DFT results

TiTa2VS8 (P2/m, monoclinic), cell parameters taken from HfTa2VS8
functional: PBEsol+DMFT
largest screened d-shell local moment in the paramagnetic phase: 1.853 μ_B
maximum equal-time d-shell moment: 2.370 μ_B
quasiparticle mass renormalization: 2.727